mTASK gives Ni4Cu5 (space group I4/mmm) a total magnetic moment per atom of 0.2 Bohr magnetons per atom.
r2SCAN meta-GGA predicts that Ti4RuAu (space group P4/mmm) (+2.4% uniaxial strain along [001]) (remark: doubtful) has an E_strain of 3.147 meV/atom.
HSE06 hybrid DFT predicts that ordered Zr0.5Ti0.5NiGe2 (space group P4mm) has a theoretical Eg of 0.0 eV.
vdW-DF-C09 predicts that Sb4As2TeS3 (space group Cm) (-1.6% uniaxial strain along [010]) (remark: doubtful: the gap is so narrow that the bands may be crossed or inverted) has a theoretical Eg of 0.1 eV.
r²SCAN+D3(BJ) predicts that TiSeS4 (space group P2/m) (under biaxial strain of -2.4% in the (100) plane) has a cell volume per atom of 20 A^3/atom.
r²SCAN+rVV10 predicts that SnReTe4 (space group C2/m) has a cell volume per atom of 29 A^3/atom.
DFT (PBEsol) predicts that ordered Sr0.5Ca0.5Y2O4 (space group F-43m) has a cell volume per atom of 16 A^3/atom.
PET-MAD-S 1.6 (machine-learned potential) predicts that FrK2Au3Sb2 (space group R-3m) has an elastic stiffness coefficient c44 of 13.91 GPa, a Poisson's ratio (Voigt–Reuss–Hill average) of 0.318, a vL (polycrystal) of 2.281 km s⁻¹, a transverse wave speed cT in a polycrystalline solid of 1.177 km s⁻¹ and a Debye temperature from elastic constants of 122.3 K.
r²SCAN+rVV10 gives Rh7Ag (space group Fm-3m) (under biaxial strain of -2.4% in the (001) plane) a cell volume per atom of 14 A^3/atom.
HSE06 hybrid DFT gives Ti2W3Ni (space group C2) (at a pressure of 6 GPa) a theoretical Eg of 0.0 eV.
r²SCAN+rVV10 predicts that Sr4ZnCdSn4O2S12 (space group P-4) has a formation energy from the elements of -1.5 eV atom⁻¹.
DFT (PBEsol) gives HfIrSn (space group F-43m) a N(E) within ~0.2 eV of EF of 1.305 states/eV per atom, an avg. Fermi velocity vF of 2.636 10⁵ m/s and a relative energy vs. the P-62m polymorph of 17.99 meV/atom.
DFT (PBEsol) predicts that MoPtCo (space group P21/m) has a total magnetic moment per atom of 0.2 Bohr magnetons per atom.
DFT (PBEsol) predicts that ordered Sn0.6Si0.4 (space group R-3m) (under biaxial strain of -2% in the (0001) plane) has a cell volume per atom of 28 A^3/atom.
rev-vdW-DF2 gives ordered Sn0.5Ge0.5S0.5Se1.5 (space group P21/m) (under biaxial strain of +1.5% in the (100) plane) an E_strain of 3.939 meV/atom and a mean in-plane normal stress in the tension-positive convention of 1.749 GPa.
DFT (PBEsol) gives CsVN2 (space group Fd-3m) (+1% uniaxial strain along [110]) a cell volume per atom of 18 A^3/atom.
r²SCAN+D3(BJ) predicts that CdAs2 (space group I4122) (under biaxial strain of +1% in the (110) plane) has a median of the optical transition energies of 3.305 eV.
r2SCAN meta-GGA predicts that Ag9Cu (space group C2/m) has a shortest Ag–neighbor distance in the first coordination shell of 2.771 Å and a longest Ag bond length in the first coordination shell of 3.018 Å.
MACE-MPA-0 (machine-learned potential) predicts that ordered Cd0.8Hg0.2Se (space group I-4) (remark: without LO-TO splitting) has a highest optical phonon frequency at Γ of 164 cm^-1.
rVV10 predicts that C8H12S4 (space group P-1) (at a pressure of 4.5 GPa) (remark: doubtful: the cell isn't fully relaxed) has a directional harmonic mean hole mass ⟨1/mh*⟩⁻¹ of 1.876 m₀.
DFT-LDA gives Ag2NiAu (space group P4/mmm) (at a pressure of 3 GPa) a cell volume per atom of 14 A^3/atom.
EAM (force field) gives Ti3Co2Cu3 (space group P-62m) a cell volume per atom of 14 A^3/atom.
DFT (PBEsol) predicts that YTaN2O (space group P3221) has a formation energy from the elements of -2.0 eV atom⁻¹.
DFT (PBEsol) predicts that Cs2CdSnTeSe3 (space group Cm) (in the unit cell of Cs2ZnSnTeSe3) has a directional harmonic mean hole mass ⟨1/mh*⟩⁻¹ of 0.522 m₀.